the sodium cerium neptunium selenide Na3CeNp2Se6 (space group C2/m) was studied in r²SCAN+rVV10 shifted to the HSE06 gap, where its index of refraction at 589 nm almost perpendicular to the ab-plane equals 2.39, its refractive index n at 4° from [100] (λ = 589 nm) equals 2.84 and its index of refraction for b-polarized light (589 nm) equals 3.26.

the silver copper zirconium selenide AgCuZrSe3 (space group Cmcm) was studied in r²SCAN shifted to the HSE06 gap, where its index of refraction for a-polarized light (589 nm) equals 4.37, its index of refraction for b-polarized light (589 nm) equals 3.76 and its refractive index along the c axis at 589 nm equals 5.01.